Simulation summary

Formula, Symmetry, Case, Theory, ΔEf [eV per atom]
Ba2ZrHfO6, P4/mmm, P4/mmm starting geometry, DFT (PBE), -3.34
CrFe12Si3, Pm-3m, -, DFT (PBE), -0.23